DFT results

G0W0@r2SCAN gives GeSbO3(AsO4) (P-1) a calculated E_g (G0W0) of 5.40 eV.

HSEsol gives BeGe16Mg15PSb31 (P1) a net magnetization of 0.0 μB/atom.

LDA against the same mixture relaxed again gives Ge3ThY3 (R3c) (compare: mixture) a ΔE_LDA vs. competing-phase mixture of 37 meV atom⁻¹.

r2SCAN+rVV10 gives F6Li3Tl (P2_1/c) a formation energy of -2.7 eV per atom.